| formula | functional | remark | log10 of the doping limit in cm⁻³ |
|---|---|---|---|
| GaAs, doped with 10^20.3 cm⁻³ Zn, grown at 900 °C with anion share 0.3 | VASP (PBEsol with hybrid band edges) | in holes, at the solubility limit | 19.80 |
| SnSe with 10^20.03 sodium dopant atoms per cubic centimetre, synthesized at 575 °C with the anion share set to 1 | Our DFT code (r²SCAN) | in holes, at the solubility limit | 20.51 |
| germanium (dopant: gallium, concentration: 10^19.1 atoms/cm³, growth temperature: 900 °C) | VASP (PBEsol with hybrid band edges) | in holes, at the solubility limit | 20.67 |
| CuGaO2, doped with 10^20.3 cm⁻³ Mg, grown at 910 °C with anion share 0.7 and copper share 1 and 10^0 bar of hydrogen, annealed at 600 °C | Our DFT code (r²SCAN) | hydrogen from H2 or its compound with the anion, whichever gives it the lower chemical potential; in holes, at the solubility limit | 21.45 |